When In<sub>2</sub>Sc<sub>3</sub>P<sub>4</sub>N (Cm) is calculated with DFT (r2SCAN), the mean distance from N to its 6 nearest neighbours is 2.533 Å and the mean distance from P to its 6 nearest neighbours is 2.731 Å.